Compound  Case  Functional  Remark  Maxwellian electron-impact ionization rate coefficient at T_e = 2 eV [m³/s]  Maxwellian electron-impact ionization rate coefficient at T_e = 3 eV [m³/s]  Maxwellian electron-impact ionization rate coefficient at T_e = 5 eV [m³/s]  Maxwellian electron-impact ionization rate coefficient at T_e = 10 eV [m³/s]
gaseous Cu(acac)(SMe2)  name: (acetylacetonato)(dimethyl sulfide)copper  binary-encounter-Bethe (BEB) theory on Hartree-Fock orbitals with an ωB97M-V threshold  not checked against measurements; its ionization threshold is unsure; Hartree-Fock's electronic state may differ from DFT's  8.8e-16  5.3e-15  3e-14  1.5e-13